Simulation summary

[DFT-r2SCAN] rubidium hafnium zirconium nitride RbHf2Zr3N6 (P-6m2, No. 187): theoretical density = 8.37 g/cc, E_coh = 6.67 eV atom⁻¹, Fermi-level density of states = 0.18 per eV per atom
[DFT-PBEsol] hafnium germanide Hf3Ge (I-4, No. 82): net magnetic moment μ = 0.00 μB/atom
[DFT-r2SCAN] nickel iridium aluminum silicide Ni6IrAl6Si2 (R3m, No. 160): computed electronic band gap = 0.00 eV
[r²SCAN+rVV10] B4 Co4 La6 Li1 Na1 Zn2 (P4mm, No. 99) (remark: the magnetic order is undecided): net magnetic moment μ = 0.04 μB/atom
[DFT-r2SCAN] rubidium scandium titanium nitride RbSc2Ti3N6 (P2_1/m, No. 11): theoretical density = 3.78 g/cc, decomposition energy (negative if stable) = 24 meV per atom, E_coh = 6.01 eV atom⁻¹, Fermi-level density of states = 0.14 per eV per atom
[DFT-HSE06] Ga1 Na3 O5 Si1 (Pna2_1, No. 33): computed minimum direct energy gap = 5.10 eV, computed energy gap including spin-orbit interaction = 5.10 eV
[DFT-r2SCAN] KInS2 (R-3m): computed minimum direct energy gap = 2.68 eV
[DFT-r2SCAN] intermetallic Fe2Ga(210) surface (Pnma, No. 62): r2SCAN energy change on adsorption of N2 without dissociation = -0.60 eV
[RPBE] lithium thorium germanide Li2ThGe2 (I4/mmm, No. 139), (001) face: adsorption energy of atomic hydrogen at the GGA-RPBE level = -1.01 eV, ΔE_ads(NH) at the RPBE level = -0.75 eV, ΔE_H* − ΔE_NH* from RPBE = -0.26 eV
[DFT-r2SCAN] B1 O3 P1 Sr3 (P6_3/mmc, No. 194): E_form = -2.57 eV atom⁻¹
[DFT-r2SCAN] MgRu4Os2Al2Si7 (P-1): theoretical density = 7.82 g/cc, decomposition energy (negative if stable) = -6 meV per atom, E_coh = 5.79 eV atom⁻¹
[HSE06+D3] GeSi11C12 (P31m): net magnetic moment μ = 0.00 μB/atom
[DFT-r2SCAN] intermetallic Dy5Lu3Ir2Ga2 (F-43m, No. 216): bulk modulus = 73 GPa
[DFT-r2SCAN] intermetallic Au5Zn(10-1) surface (C2/m, No. 12) (remark: perhaps lowered by a distortion): surface energy = 0.90 J m-2
[DFT-r2SCAN] platinum ruthenium iridium oxide Pt3Ru2IrO12 (Cmmm, No. 65): E_form = -0.87 eV atom⁻¹
[HSE06 with spin-orbit coupling where it matters, at 300 K] magnesium zinc beryllium telluride MgZnBe2Te4 (Pc, No. 7), carriers: holes: HSE06 density-of-states hole mass m_dh = 0.49 m_0
[DFT-r2SCAN] NaLaTi2O6 (sodium lanthanum titanate) (Cmcm, No. 63): E_form = -3.32 eV atom⁻¹
[DFT-r2SCAN] intermetallic Ba4Zr27InPb4 (P4/mmm, No. 123): net magnetic moment μ = 0.00 μB/atom
[DFT-r2SCAN] intermetallic NaRhSn (Pnma, No. 62): E_form = -0.36 eV atom⁻¹
[DFT-HSE06] InGa3Sb4 (P-43m): computed minimum direct energy gap = 0.52 eV [expt.: Ga0.75In0.25Sb (alloy, F-43m): band gap = 0.5 eV (polycrystal, 300 K, electrical and optical)]
[r²SCAN+D4] V2O5 (vanadia) (C2/m, No. 12): E_form = -2.46 eV atom⁻¹ [expt.: V2O5 (Pmmn): formation enthalpy = -1600 kJ/mol (298 K)]
[DFT-r2SCAN] lithium silver indium fluoride Li7Ag32InF40 (P-4, No. 81), (101) face: surface energy = 0.51 J m-2
[DFT-r2SCAN] C6 Mo7 N2 Nb2 O2 (P-3m1, No. 164): theoretical density = 8.10 g/cc, decomposition energy (negative if stable) = 84 meV per atom, E_coh = 6.64 eV atom⁻¹, Fermi-level density of states = 0.26 per eV per atom
[DFT-HSE06] Ge1 Ni1 O6 Te1 (P312, No. 149): computed electronic band gap = 4.21 eV